[the study of adsorption in HSE06+D4 (starting from r2SCAN's structures)] SrMg2N2 (space group P-3m1), (01-11) surface (remark: at this coverage): ΔE_ads of H (HSE06-D4) = -0.28 eV
[the study of adsorption in HSE06+D4 (starting from r2SCAN+rVV10's structures)] ZnIn2Se4 (space group I-4), (100) surface: ΔE_ads of H (HSE06-D4) = 0.27 eV
[the study of adsorption in HSE06+D4 (starting from r2SCAN+rVV10's structures)] orthorhombic silver indium disulfide, (010)-oriented surface, slab: large (remark: at this coverage): ΔE_ads of H (HSE06-D4) = 0.72 eV
[the study of adsorption in HSE06+D4 (starting from r2SCAN's structures)] irarsite (IrAsS) (space group P213, No. 198), (100)-oriented surface: ΔE_ads of H (HSE06-D4) = -0.65 eV
[the study of adsorption in HSE06+D4 (starting from r2SCAN's structures)] BaMnO2 (space group P3121, No. 152), (0001)-oriented surface: ΔE_ads of H (HSE06-D4) = -0.93 eV
[the study of adsorption in HSE06+D4 (starting from r2SCAN's structures)] TaPt9Ga2 (space group P-3m1, No. 164), (0001)-oriented surface: ΔE_ads of H (HSE06-D4) = -0.99 eV, ΔE_ads of S (HSE06-D4) = -1.84 eV, hydrogen adsorption energy minus sulfur adsorption energy using HSE06 with the D4 dispersion correction = 0.85 eV
[the study of adsorption in HSE06+D4 (starting from r2SCAN's structures)] Pd4Sb (space group R-3m, No. 166), (0001)-oriented surface: ΔE_ads of H (HSE06-D4) = -0.76 eV, ΔE_ads of S (HSE06-D4) = -0.64 eV, hydrogen adsorption energy minus sulfur adsorption energy using HSE06 with the D4 dispersion correction = -0.11 eV
[the study of adsorption in HSE06+D4 (starting from r2SCAN's structures)] ordered Mg0.8Zn0.2O (space group Immm, No. 71), (150)-oriented surface: ΔE_ads of H (HSE06-D4) = 1.38 eV